Crystal, Space group, Case, Functional, Remark, Initial-state Ge 2p core-level binding energy shift relative to the pristine crystal for an atom 0.7 Å from the defect center [eV], "ΔEB(Ge 2p) relative to the perfect crystal (initial state, mean of 3 atoms 2.5 Å from the defect centre) [eV]", "ΔEB(Ge 2p) relative to the perfect crystal (initial state, mean of 3 atoms 4.0 Å from the defect centre) [eV]", "ΔEB(Ge 2p) relative to the perfect crystal (initial state, mean of 3 atoms 4.2 Å from the defect centre) [eV]", "ΔEB(Ge 2p) relative to the perfect crystal (initial state, mean of 3 atoms 4.6 Å from the defect centre) [eV]", Initial-state Ge 2p core-level binding energy shift relative to the pristine crystal for an atom 4.8 Å from the defect center [eV]
diamond-cubic Ge, Fd-3m, "Sb on Ge's site next to interstitial H, at the measured lattice, charge 0", r²SCAN, such values missed their lab check; one k-point can split like atoms by about 0.3 eV, -0.49, -0.14, -0.11, 0.09, -0.02, 0.03